Calculated properties

HfB$_{2}$ (P6/mmm), point defect Si$_\text{B}$, Δμ$_{i}$ ≤ 0 and vacancy E$_{f}$ ≥ 0 as the only bounds on the rich limits, no limits from other compounds by PBEsol on r2SCAN geometries (remark: not checked against measurements; may not be converged with the cell's size) -> Si impurity formation energy in the Hf-rich limit, referenced to bulk Si 1.05 eV, Si impurity formation energy in the B-rich limit, referenced to bulk Si 2.66 eV
glassy CaMgSi$_{2}$O$_{6}$, one He atom, at the minimum-energy site of one simulation cell, centre 2.39 Å from the closest atom of the guest-free glass, closest contact He···Ca = 2.43 Å by r2SCAN+rVV10 (remark: not checked against measurements; a learned potential made the glass) -> solution energy (relative to the free gas, negative if bound) 0.08 eV, ΔZPE of dissolution 0.04 eV
Nb (Im-3m), Pd on Nb's site by PBEsol on r2SCAN geometries (remark: not checked against measurements) -> dissolution energy of Pd, referenced to bulk Pd -0.90 eV
added Ir atom in a-La$_{2}$Si$_{2}$O$_{7}$, charge state q = +2, electron chemical potential at midgap, average over the cells' most stable sites by PBEsol on r2SCAN geometries (remark: not checked against measurements; a learned potential made the glass) -> heat of solution relative to bulk Ir 3.64 eV, incorporation energy relative to an isolated Ir atom -4.74 eV